DFT results

Compound  Symmetry  System  Theory  Remark  Result
BaMn2As2  I4/mmm  La substituting for Ba, 1 in 5  GGA-PBEsol  doubtful  density of electronic states g(E) within roughly 0.4 eV on either side of the Fermi level 0.537 states/eV per atom
BaMg2Zn2Si3  No. 115  -  DFT-LDA  -  density of electronic states g(E) within roughly 0.4 eV on either side of the Fermi level 0.184 states/eV per atom
ordered Ir2NiPdGe1.5Si2.5  No. 6  -  GGA-PBEsol  -  density of electronic states g(E) within roughly 0.4 eV on either side of the Fermi level 0.310 states/eV per atom; enthalpy of mixing ΔH_mix from the Pm end members Ir4Ni4Ge3Si5 and Ir4Pd4Ge3Si5 8.643 meV atom⁻¹
Pt3PdGe2Si2  No. 6  -  DFT-LDA  -  density of electronic states g(E) within roughly 0.4 eV on either side of the Fermi level 0.263 states/eV per atom
Ta2NbIr  No. 225  -  WC  -  density of electronic states g(E) within roughly 0.4 eV on either side of the Fermi level 0.550 states/eV per atom
Ti5Ge3  No. 193  substitutional vanadium on the titanium site (8-fold site), x_V = 10%  GGA-PBEsol  -  density of electronic states g(E) within roughly 0.4 eV on either side of the Fermi level 0.718 states/eV per atom
GaGe2SbTe5  P3m1  neutral F interstitial, 36-atom cell  DFT-LDA  -  density of electronic states g(E) within roughly 0.4 eV on either side of the Fermi level 0.339 states/eV per atom
CoNiSi4  Imma  -  GGA-PBEsol  -  density of electronic states g(E) within roughly 0.4 eV on either side of the Fermi level 0.202 states/eV per atom
TaMoS3Se  No. 156  substitutional arsenic on the sulfur site (As_S) (site 2 of 3), x_As = 16.7%  DFT-LDA  doubtful  density of electronic states g(E) within roughly 0.4 eV on either side of the Fermi level 0.541 states/eV per atom
Mg2Sc  No. 194  -  r²SCAN  -  density of electronic states g(E) within roughly 0.4 eV on either side of the Fermi level 0.965 states/eV per atom
rutile IrO2  -  substitutional antimony on the iridium site (Sb_Ir), x_Sb = 12.5%  DFT-LDA  -  density of electronic states g(E) within roughly 0.4 eV on either side of the Fermi level 0.424 states/eV per atom
La3GaBr3  Pm-3m  S substituting for Br, 1 in 12  GGA-PBE  -  density of electronic states g(E) within roughly 0.4 eV on either side of the Fermi level 0.340 states/eV per atom
Fe3AlH  No. 221  neutral vacant hydrogen site (Va_H), 40 atoms/cell  GGA-PBEsol  -  density of electronic states g(E) within roughly 0.4 eV on either side of the Fermi level 0.749 states/eV per atom; spin polarization near the Fermi level -61.56 %; total spin magnetic moment of the cell 49.56 Bohr magnetons; highest spin moment of any atom 2.172 Bohr magnetons
rock-salt TiN  Fm-3m  S substituting for N, 1 in 16  r²SCAN  -  density of electronic states g(E) within roughly 0.4 eV on either side of the Fermi level 0.409 states/eV per atom
TaNb5N6  No. 187  substitutional titanium on the niobium site (Ti_Nb) (site 2 of 3), x_Ti = 20%  r²SCAN  -  density of electronic states g(E) within roughly 0.4 eV on either side of the Fermi level 0.289 states/eV per atom
WTi3Si3Ge  No. 6  neutral vacant titanium site (Va_Ti) (next to 2 Ge, 4 Si and 6 Ti), 32 atoms/cell  GGA-PBE  -  density of electronic states g(E) within roughly 0.4 eV on either side of the Fermi level 0.690 states/eV per atom
Hf2ZrTi4N7  I4mm  Cl substituting for N (site 5 of 7), 7.14% Cl  GGA-PBEsol  -  density of electronic states g(E) within roughly 0.4 eV on either side of the Fermi level 0.389 states/eV per atom
TaNb3N4  P-6m2  neutral Ta-on-Nb antisite (site 2 of 2), 32-atom cell  MS2  -  density of electronic states g(E) within roughly 0.4 eV on either side of the Fermi level 0.178 states/eV per atom
Hf2CSn MAX phase  -  substitutional yttrium on the hafnium site (Y_Hf), x_Y = 25%  GGA-PBEsol  -  density of electronic states g(E) within roughly 0.4 eV on either side of the Fermi level 0.333 states/eV per atom
NbW2MoSe8  No. 25  substitutional antimony on the selenium site (Sb_Se) (next to 2 Nb and 1 W), x_Sb = 12.5%  DFT-LDA  doubtful: the average over energy may be far from the value at the Fermi level itself, and can even change the other way  density of electronic states g(E) within roughly 0.4 eV on either side of the Fermi level 0.280 states/eV per atom
ordered W0.5Mo0.5Ge0.75Si1.25  No. 6  neutral vacant molybdenum site (Va_Mo) (next to 5 Ge and 5 Si), 24 atoms/cell  TPSS  -  density of electronic states g(E) within roughly 0.4 eV on either side of the Fermi level 0.158 states/eV per atom
Al4Hf2C5  R-3m  N substituting for C (next to 6 Hf), 6.67% N  GGA-PBEsol  -  density of electronic states g(E) within roughly 0.4 eV on either side of the Fermi level 0.129 states/eV per atom
CoAl  No. 166  -  GGA-PBEsol  -  density of electronic states g(E) within roughly 0.4 eV on either side of the Fermi level 0.912 states/eV per atom; spin polarization near the Fermi level -27.44 %; highest spin moment of any atom 0.614 Bohr magnetons
Au3Ag  No. 12  neutral oxygen interstitial defect (O_i), 36 atoms/cell  GGA-PBEsol  -  density of electronic states g(E) within roughly 0.4 eV on either side of the Fermi level 0.289 states/eV per atom